Simulation summary

HSE06 hybrid DFT gives a mercury-on-silicon substitution in zinc-blende SiGe (an ordered alloy, charge +1, spin 3/2, about Td symmetry, nucleus: Hg with 4 Ge at 2.59 to 2.60 Å, part of the defect and with the most spin) (remark: the ground state is unsure; probably depends on the cell's size; sensitive to the k-mesh; the isotropic part lacks core polarization) a smallest-magnitude principal value of the ¹⁹⁹Hg hyperfine tensor of -484 MHz, an intermediate-magnitude principal value of the ¹⁹⁹Hg hyperfine tensor of -484 MHz and a principal ¹⁹⁹Hg hyperfine coupling largest in magnitude of -484 MHz.